Computed values

| Compound | Case | Functional | Co–Br distance [angstrom] | Distance from central Co to ligand C [angstrom] | Narrowest Br–Co–C angle [deg] | ∠(Br–Co–C)_max [deg] | Angle between two Co–C bonds [deg] |
|---|---|---|---|---|---|---|---|
| gaseous CoBr(CO)2 | name: bromodicarbonylcobalt | ωB97X-D3(BJ) | 2.282 | 1.898 | 128 | 130 | 102 |